Computed values

Calculations on an ordered substitutional alloy with Mg occupying 1/16 of the Ru sites in Ru in P6<sub>3</sub>/mmc, No. 194 (P-6m2 Ru<sub>15</sub>Mg cell, zero net charge, [0001] tensile loading, transverse and shear stresses relaxed) with PBEsol yield a true axial stress σ<sub>t</sub> under 1% tensile strain of 4.82 GPa, a true axial stress σ<sub>t</sub> under 2.5% tensile strain of 11.4 GPa, a true axial stress σ<sub>t</sub> under 5% tensile strain of 20.9 GPa, a true axial stress σ<sub>t</sub> under 7.5% tensile strain of 27.6 GPa, a true axial stress σ<sub>t</sub> under 10% tensile strain of 31.6 GPa and a true axial stress σ<sub>t</sub> under 12.5% tensile strain of 33.2 GPa. With r²SCAN with HSE06 band edges, we obtain for Pd at the Al position in zincblende AlP (remark: such peaks were too low in GaN) an emission peak energy for radiative hole capture in charge state -1 of 1.07 eV. With r²SCAN-D4//ωB97X-D3(BJ), we obtain for the gas-phase dissociative ionization e⁻ + NbCl5(OMe2) → NbCl5⁺ + Me2O + 2 e⁻ (remark: not checked against measurements) a thermochemical threshold E<sub>th</sub>(0 K) of 10.72 eV. With optB86b-vdW on r²SCAN geometries, we obtain for Os at the Al position in V<sub>2</sub>AlC in P6<sub>3</sub>/mmc, No. 194 (remark: not checked against measurements) a solution energy of Os relative to bulk Os and bulk Al of 0.79 eV. Calculations on an Ag interstitial defect in zincblende GaAs in F-43m, No. 216 (charge +1, atom: As with 4 Ga at 2.46 to 2.54 Å and 1 Ag at 2.88 Å, 2.9 Å from the defect) with HSE06 ΔSCF on r²SCAN geometries (remark: such values missed their lab check; one k-point can split like atoms by about 0.3 eV) yield a ΔE<sub>B</sub>(As 3d) relative to the perfect crystal of 0.26 eV. Calculations on Nb<sub>i</sub> migration in TaSi<sub>2</sub> in P6<sub>2</sub>22, No. 180 with optB86b-vdW on r²SCAN geometries (remark: not checked against measurements) yield a diffusion barrier along [001] of 0.94 eV, a migration barrier in all three dimensions of 1.04 eV and a formation energy of the highest transition state for Nb migration, referenced to bulk Nb of 6.13 eV. With HISS, we obtain for As on Si's site next to Zr on Si's site in alpha-quartz SiO2 in P3221 (net spin 1 μB at charge 0 and 0 μB at charge -1) (remark: one charge is never the lowest (negative U); such values missed their lab check) a spectral width of the emission at T = 0 K (e⁻ capture, initial q = 0) of 0.67 eV and an emission linewidth at 0 K for hole capture by the -1 charge state of 0.60 eV. Calculations on the model's 72 O atoms bonded to two Si in the amorphous SiO2 in a stack of SiO2 on 3C-SiC(001) with PBEsol on HSE06 geometries (remark: atoms' shifts narrowly missed their lab check; one small model of the interface) yield a mean O 1s chemical shift (initial state) from the average binding energy in the bulk-like region of the amorphous SiO<sub>2</sub> of -0.01 eV, an initial-state O 1s XPS shift (minimum, referenced to the average peak position inside the amorphous SiO<sub>2</sub> film) of -0.29 eV and a maximum initial-state O 1s XPS chemical shift, measured from the mean peak position inside the amorphous SiO<sub>2</sub> of 0.41 eV. With PBEsol on HSE06 geometries, we obtain for Ru at the Al position in w-AlN (charge state -1, S = 1, approximately C_3v symmetry) (remark: the ground state is unsure) a summed spin population Σρ(Al) of 0.19 electrons, a summed spin population Σρ(N) of 0.50 electrons and a summed spin population Σρ(Ru) of 1.30 electrons. With PBEsol, we obtain for layered hexagonal GaN alloyed with Gd (33.3% of the cation sublattice), flat layers imposed (epitaxially strained to the (0001) plane of the wurtzite phase at -3% biaxial strain, single Ga<sub>32</sub>Gd<sub>16</sub>N<sub>48</sub> SQS) (remark: not checked against measurements) an energy referenced to the wurtzite film of 399.2 meV per formula unit. With RPBE on r²SCAN geometries, we obtain for Os migration by the vacancy mechanism in NbB2 in P6/mmm (on Nb's site, paired with a vacancy of Nb) (remark: the same calculation in r2SCAN missed its lab check) a diffusion activation energy at constant vacancy concentration of 4.43 eV. With HSE06, we obtain for an As vacancy with added Cl near the interface of Al2O3 on cation-terminated In0.5Ga0.5As(001) (2.0 Å into the In0.5Ga0.5As from interface 1, the upper cation-terminated (001) face of In0.5Ga0.5As against Al2O3) (remark: one site in one model; one charge is only metastable; this method missed its lab check) a thermodynamic charge-state transition energy (+2/+1) from the valence band top of In<sub>0.5</sub>Ga<sub>0.5</sub>As of 0.88 eV and a thermodynamic charge-state transition energy (+2/0) from the valence band top of In<sub>0.5</sub>Ga<sub>0.5</sub>As of 0.61 eV. With HSE06, we obtain for an O vacancy with added 2 H near the interface of SiO2 on Si0.75Ge0.25(001) strained to Si (at a depth of 0.3 Å in the Si<sub>0.75</sub>Ge<sub>0.25</sub> from interface 1) (remark: one site in one model) a M<sub>tot</sub> (spin) for charge state 0 of 0.00 Bohr magnetons. With HSE06, we obtain for an O₂Si≡Si• centre near the SiO<sub>2</sub>/Si(110) interface (1.4 Å into the amorphous SiO2 from interface 1, total charge 0, reaction: Si-H + NH3 → Si-NH2 + H2) (remark: one path at one site in one model; an end point may not be fully relaxed; more than one step, with one saddle converged; not checked against measurements) an energy at the top of the reaction barrier, taking the isolated uncharged passivated site plus NH<sub>3</sub> in vacuum as zero of 1.93 eV. With r²SCAN+rVV10//rev-vdW-DF2, we obtain for PH<sub>3</sub> on Al-terminated NiAl(100) (remark: the same calculation in rev-vdW-DF2 missed its lab check on binding energies) a harmonic Gibbs free energy of adsorption at 10 Pa and 200 °C of 0.15 eV, a harmonic Gibbs free energy of adsorption at 10 Pa and 300 °C of 0.37 eV and a harmonic Gibbs free energy of adsorption at 10 Pa and 400 °C of 0.59 eV. With PW6B95-D3(BJ)//ωB97X-D3(BJ), we obtain for the vapor-phase protolysis InCp + HCl → InCl + C5H6 a heat of reaction ΔH at 298 K of -23.5 kJ mol⁻¹. Calculations on an O atom (bonded to 1 Ga and 3 Zn; 3.64 Å from the defect) at interstitial H (charge -1; as a hydroxyl; nearest metals Ga at 2.3 Å, Zn at 2.3 Å, Zn at 2.6 Å, Zn at 2.7 Å and Zn at 2.8 Å) in amorphous phase of In-Ga-Zn-O with 1:3:6 cation stoichiometry with r²SCAN (remark: such values missed their lab check; a learned potential made the glass; metals trap two of the electrons, and in HSE06 such forms are almost never as stable as charge +1) yield a NQCC C_Q for ¹⁷O of 1.77 MHz and a quadrupole asymmetry parameter η of 0.88. With PBEsol on HSE06 geometries, we obtain for O at the C position next to a C-on-Si antisite defect in 4H-SiC in P6<sub>3</sub>mc, No. 186 (4H polytype, charge +1, spin 1/2, on the hexagonal site of C and the quasi-cubic site of Si, about Cs symmetry, nucleus: Si with 4 C at 1.88 to 1.91 Å, 2.68 Å from the atom with the most spin) (remark: the isotropic part lacks core polarization) a ²⁹Si isotropic hyperfine coupling constant of -48.3 MHz and a ²⁹Si dipolar hyperfine coupling T (A∥ = a<sub>iso</sub> + 2T) of -3.60 MHz. With ωB97M-V/SMD//B3LYP-D4 with no outer waters, we obtain for [Cu(NH<sub>3</sub>)<sub>3</sub>(H<sub>2</sub>O)<sub>3</sub>]3+ in water (singlet with an octahedral ligand arrangement) an energy of the highest occupied molecular orbital of -11.825 eV, an E<sub>LUMO</sub> (possibly a diffuse state) of -3.439 eV, a continuum-model energy of solvation of -1915.4 kJ mol⁻¹ and a total dipole moment (COM origin) of 1.77 D. With TASK, we obtain for interstitial H near the HfSiO<sub>4</sub>/Si(001) interface (7.6 Å on the a-HfSiO<sub>4</sub> side of interface 2, the lower (001) face of Si, +1 state bonded to 1 O, -1 state bonded to 1 Si) (remark: one site in one model; one charge is only metastable; the same calculation in HSE06 missed its lab check) an E(+1/-1) − E<sub>V</sub>, with E<sub>V</sub> of Si of -0.03 eV. Calculations on N at the O position next to Ga at the Mg position in periclase (MgO) (charge +1, spin 1/2, about C2v symmetry, nucleus: Ga with 1 N at 1.99 Å and 5 O at 2.02 to 2.06 Å, part of the defect, 1.99 Å from the atom with the most spin) with DD-PBE0 on HSE06 geometries (remark: the isotropic part lacks core polarization) yield a gallium-69 contact hyperfine constant of -110 MHz and a ⁶⁹Ga anisotropic hyperfine parameter b (A∥ = a + 2b) of 1.11 MHz. With r²SCAN, we obtain for an In atom (bonded to 7 O at 2.10 to 2.55 Å) in amorphous In-Zn oxide (In:Zn = 5:1) (defect-free, quenched sample 3) (remark: such values missed their lab check, which had only other elements; a learned potential made the glass) a ¹¹⁵In NQCC (C_Q) of 170 MHz and a quadrupole asymmetry parameter η of 0.73. With LAK on r²SCAN geometries, we obtain for an O atom (neighbours Zn at 2.00 Å (which has 3 O), In at 2.14 Å (5 O), In at 2.22 Å (5 O), Zn at 2.23 Å (5 O), Zn at 2.24 Å (5 O); 2.85 Å from the defect) at an O vacancy with one H 2.7 Å away (charge 0; as H on metal; the missing O was bonded to 1 In and 3 Zn; the metals nearest to the vacant site are Zn at 1.8 Å, Zn at 1.9 Å, Zn at 1.9 Å, In at 2.6 Å and In at 2.9 Å) in a-In-Zn-O (cation ratio In:Zn = 1:2) (remark: not checked against measurements; a learned potential made the glass; it may ionize in a larger cell; this form is never the stable one in HSE06) a Fermi contact coupling A<sub>iso</sub> of ¹⁷O of -37.4 MHz, an oxygen-17 principal hyperfine parameter A of smallest magnitude of -29.5 MHz, a ¹⁷O hyperfine principal value (intermediate in magnitude) of -29.7 MHz and a principal ¹⁷O HFCC (largest in magnitude) of -52.9 MHz. Calculations on HI adsorbed on the Mo(110) surface precovered with 2.9 × 10^14 (CH<sub>3</sub>)<sub>3</sub>CN/cm² (slab area 1.75 × 10⁻¹⁴ cm² per cell) with rev-vdW-DF2 (remark: this method missed its lab check on clean surfaces; an adsorbed state may be short-lived; the clean surface's cell may differ in width) yield a coverage-induced change in adsorption energy from the clean surface (positive if weaker) of 0.26 eV. Calculations on the etch step (*Cl)2(*O)2(*OH)Zn → the surface without it + ZnCl2(g) (ZnCl2 leaving; once the site has reacted with 2 HCl) on bare wz-ZnO(10-10) slab (simulation box with 1.34 nm² in-plane area) with r²SCAN+rVV10 (remark: the saddle covers only part of the step; the saddle may be that of another motion) yield a zero-point correction to the activation barrier of -0.01 eV. With r²SCAN ΔSCF, we obtain for an In atom (neighbours O at 2.02, 2.04, 2.16 and 2.38 Å; H at 1.78 Å; nearest metal Zn at 3.11 Å; 1.78 Å from the defect) at an O vacancy holding two H (charge 0; as two H on metals; the missing O was bonded to 3 In; nearest metals In at 2.1 Å, In at 2.2 Å, In at 2.2 Å, In at 3.0 Å and In at 3.4 Å) in amorphous phase of In-Ga-Zn-O with 4:1:1 cation stoichiometry (remark: not checked against measurements; a learned potential made the glass) an In 3d BE shift vs. mean In BE of the defect-free film of -0.11 eV. Calculations on the gas-phase reaction Pt(PF3)3 → Pt(PF3)2 + PF3 with a collision-limit estimate on PBE0-D3(BJ) (remark: not checked against measurements) yield a log10 of an upper bound on the high-pressure rate constant in s⁻¹ at 200 °C of 3.8, a log10 of an upper bound on the high-pressure rate constant in s⁻¹ at 300 °C of 6.5 and a log10 of an upper bound on the high-pressure rate constant in s⁻¹ at 400 °C of 8.4. With optB88-vdW//rev-vdW-DF2, we obtain for the elementary step Hf(NH)I<sub>4</sub>* → HfI<sub>4</sub>* + NH* on HfN(100) with mixed Hf/N termination (remark: the same calculation in rev-vdW-DF2 missed its lab check; the saddle has no imaginary mode on a rigid slab) an activation energy (E<sub>a</sub>) relative to the adsorbed reactant state of 1.95 eV. With HSE06, we obtain for Mg at the Ga position next to Hf at the Ga position in monoclinic Ga<sub>2</sub>O<sub>3</sub> (charge +1, spin 1/2, on the Ga site with 6 O at a mean 2.00 Å and the Ga site with 6 O at a mean 2.00 Å, about C1 symmetry, nucleus: Hf with 6 O at 1.97 to 2.18 Å, part of the defect, 4.8 Å from the atom with the most spin) an atomic spin population (Voronoi partitioning) of 0.000 electrons. With PBEsol, we obtain for strontium-doped tetragonal HfO<sub>2</sub> (P42/nmc), 3.12% of cation sites, with O vacancies on 1.56% (compensating) plus 3.12% (uncompensated) of O sites (relaxed lattice parameters and positions (zero stress), one Hf<sub>31</sub>SrO<sub>61</sub> SQS, no configurational averaging) (remark: the same calculation in r2SCAN+rVV10 missed its lab check; the tetragonal cell is distorted, and is tetragonal only on average) an ε<sub>r</sub>^S (static, mean) of 29.2, a smallest principal value of ε<sub>r</sub>^S (static) of 22.7, an intermediate principal low-frequency dielectric constant at constant strain, ionic plus electronic of 30.8 and a greatest principal value of the static relative permittivity tensor at zero strain change of 34.1. Calculations on the surface reaction MoO<sub>2</sub>Cl<sub>2</sub>* → MoO<sub>2</sub>Cl* + Cl* over Si-terminated Mo<sub>3</sub>Si(110) with a preadsorbed Cl density of 7.4 per nm² (slab area 1.35 × 10⁻¹⁴ cm² per cell) with harmonic transition-state theory on RPBE//rev-vdW-DF2 (remark: the layer rearranges into a higher form than its reference, and a lower one may exist; the barrier may be too high, as the path starts above the reactants' lowest state; the saddle is mainly another motion than the bond's breaking; may be too fast, as any rise to the separated fragments isn't counted; the reactant is unbound in this method, so this means little) yield a log10 of the forward rate constant in s⁻¹ at 200 °C of -3.3, a log10 of the forward rate constant in s⁻¹ at 300 °C of -0.5 and a log10 of the forward rate constant in s⁻¹ at 400 °C of 1.5. Calculations on Cu(hfac) adsorbed on Al/Cu-terminated η2-CuAl(001) (axes b < c < a) (hfac: hexafluoroacetylacetonate) with rev-vdW-DF2 yield a nearest-neighbor distance from adsorbate Cu to surface Cu of 2.46 angstrom, a minimum bond length from adsorbed-species copper to surface aluminum of 2.49 angstrom, a minimum bond length from adsorbed-species oxygen to surface aluminum of 1.78 angstrom, a minimum bond length from adsorbed-species carbon to surface aluminum of 2.18 angstrom, a longest O–C bond in the adsorbed species of 1.43 angstrom and a longest C-C bond length in the adsorbate of 1.53 angstrom.